- NaHgPS₄ in I-4, no. 82: DD-RSH-CAM calculated band gap 4.06 eV
- NaGaGeS₄ in I-4, no. 82: r2SCAN mean electron mass 0.49 m_e
- SrBi₂O₄ in C2/m, no. 12, +1% uniaxial deformation along [001]: rVV10 lowest optical phonon at the zone centre (negative if imaginary) 36.54 cm⁻¹
- SrNi₂Si₂N in I4/mmm, no. 139, +3% axial strain along [100] at fixed cross-section: r2SCAN calculated band gap 0.00 eV
- In₂Te in R-3m, no. 166, pressurized to 4 GPa: MACE-MPA-0 (machine-learned potential) lowest optical phonon at the zone centre (negative if imaginary) 54.15 cm⁻¹
- MgLa₂HfO₆ in R3, no. 146: DD-RSH-CAM calculated band gap 7.66 eV
- Cd₅HgS₄Se₂ in P3m1, no. 156: PET-OMAD-S+D3(BJ) (machine-learned potential) (remark: without LO-TO splitting) top optical phonon 302 cm-1
- Ba₂Ag₅LaSe₅S in Cm, no. 8, under biaxial strain of +1% in the (010) plane: PET-OMat-S (machine-learned potential) volume 27.0 Å³/atom